orthorhombic aluminum phosphide (Pbca, No. 61) by r2SCAN → calculated lowest direct bandgap 2.63 eV [measured: AlP (zincblende, F-43m): smallest direct gap 3.63 eV (4 K, optical)]
Ca12Hf5GeO24 (P-1) by r2SCAN → bulk modulus K 137 GPa
cubic ordered CsIn0.5Al0.5F3 (Fm-3m, No. 225) by r2SCAN → hole self-trapping energy 1.87 eV, separation between the STH level and the top of the valence band 3.80 eV
orthorhombic Cu3MoAsSe3 (Cmc2_1, No. 36) by r2SCAN → average volume per atom 22 A^3/atom